{"compound": "HfTa2Rh5", "space_group": "Pbam", "method": "DFT-r2SCAN", "d_NN(Ta–Rh) [Å]": 2.62, "d_NN(Hf–Rh) [Å]": 2.67}